Computed values

We ran optB88-vdW on D023 ZrAl<sub>3</sub> (space group I4/mmm) and found that its density of states within about 0.2 eV of the Fermi level is 0.264 states/eV per atom.
When tetragonal Hf<sub>2</sub>N (space group P4<sub>2</sub>/mnm) (ε_[001] = +3%, uniaxial) is calculated with WC, the density of states within about 0.2 eV of the Fermi level is 0.450 states/eV per atom.
We ran PBE on cubic Ba<sub>3</sub>PbO (space group Pm-3m) (lattice parameters set to Sr<sub>3</sub>PbO values) and found that its density of states within about 0.2 eV of the Fermi level is 0.210 states/eV per atom.
When B2 CuZr is calculated with rSCAN, the density of states within about 0.2 eV of the Fermi level is 1.368 states/eV per atom and the mean Fermi velocity is 2.981 10⁵ m/s.
We ran PBEsol on Pt2GaBi (space group Pmmn) (-2% biaxial strain in the (001) plane) and found that its density of states within about 0.2 eV of the Fermi level is 0.392 states/eV per atom, its energy relative to the unstrained cell is 7.799 meV/atom and its mean in-plane stress, positive in tension is -3.049 GPa.
We ran PBEsol on CrAl3 (space group Pm-3m) (on the lattice of CrIr3) and found that its density of states within about 0.2 eV of the Fermi level is 0.435 states/eV per atom, its mean Fermi velocity is 5.170 10⁵ m/s, its spin polarisation near the Fermi level is -4.67 % and its largest spin moment on one atom is 2.227 μB.
We ran LDA on orthorhombic CuO<sub>2</sub> (space group Cmcm) and found that its density of states within about 0.2 eV of the Fermi level is 0.779 states/eV per atom.
When tetragonal Pd<sub>5</sub>TlSe (space group P4/mmm) is calculated with LDA, the density of states within about 0.2 eV of the Fermi level is 0.451 states/eV per atom.
We ran PBEsol on tetragonal WTaGe<sub>2</sub>Si<sub>2</sub> (space group P4/mmm) and found that its density of states within about 0.2 eV of the Fermi level is 0.244 states/eV per atom, its Drude plasma energy (mean over directions) is 3.927 eV, its Drude plasma energy (in the basal plane) is 4.426 eV, its Drude plasma energy (along c) is 2.663 eV, its resistivity times mean free path, ρλ (mean over directions) is 21.68 10⁻¹⁶ Ω m² and its resistivity times mean free path, ρλ (in the basal plane) is 17.33 10⁻¹⁶ Ω m².
When NbWS4 (space group P-6m2) is calculated with PBE+D3(BJ), the density of states within about 0.2 eV of the Fermi level is 0.422 states/eV per atom.
When A15 V3Si (space group Pm-3n) is calculated with LDA, the density of states within about 0.2 eV of the Fermi level is 1.538 states/eV per atom.
When YRu3Si2 (space group P6/mmm) is calculated with PW91, the density of states within about 0.2 eV of the Fermi level is 0.899 states/eV per atom.